Calculations on the reaction O-AlMeCl* + OH → O-AlCl(OH)* + Me (ligand's substitution by a radical; following O-H* + AlMe2Cl → O-AlMeCl* + CH4; the grafted Al is bonded to one O and one OH of the surface) on α-cristobalite SiO2(101) with 4.9 single silanols per nm² (1.63 nm² cell) with transition-state theory on r2SCAN+rVV10 (remark: not checked against measurements; a barrierless path may exist; the saddle may be that of another motion; the surface has already gained unpaired spins) yield a log10 of the rate constant of crossing the barrier in s⁻¹ (from the adsorbed state, 100 °C) of 8.7, a log10 of the rate constant of crossing the barrier in s⁻¹ (from the adsorbed state, 200 °C) of 9.2, a log10 of the rate constant of crossing the barrier in s⁻¹ (from the adsorbed state, 300 °C) of 9.5 and a log10 of the rate constant of crossing the barrier in s⁻¹ (from the adsorbed state, 400 °C) of 9.7.

With transition-state theory on RPBE//r2SCAN+rVV10, we obtain for the reaction SiH2CH3* + H* → SiH2* + CH4(g) (elimination from an adsorbed fragment; the group's CH3 leaves with the other site's H) at neighbouring atoms of two dimers in one row (Ge-SiH2CH3 and Ge-H) on otherwise H-covered Ge(001)-2×1 (2.56 nm² cell) (remark: not checked against measurements; a lower path may exist; a spin crossing wasn't calculated; a state with two lone dangling bonds may have a lower, spin-polarized form) a log10 of the rate constant of crossing the barrier in s⁻¹ (300 °C) of -9.0, a log10 of the rate constant of crossing the barrier in s⁻¹ (400 °C) of -5.8 and a log10 of the rate constant of crossing the barrier in s⁻¹ (500 °C) of -3.5.